| compound | symmetry | functional | magnetization M [μB/atom] |
|---|---|---|---|
| rhombohedral Ti3Mn2N | R32, #155 | r2SCAN meta-GGA | 0.00 |
| hexagonal InZr3N5 | P63mc, #186 | r2SCAN meta-GGA | 0.00 |
| cubic Ti7Ga | Fm-3m, #225 | r2SCAN meta-GGA | 0.00 |
| monoclinic Sb2SiSe5 | C2/m, #12 | HSE06+D3 | 0.00 |
| cubic Rh2BeSi | Fm-3m, #225 | r2SCAN meta-GGA | 0.00 |
| orthorhombic Ca3CoO4 | Pmmm, #47 | r2SCAN meta-GGA | 0.00 |
| orthorhombic RbAgFeF6 | Imm2, #44 | r2SCAN+U | 0.00 |
| tetragonal Nb7V2O9 | P4/mmm, #123 | r2SCAN meta-GGA | 0.01 |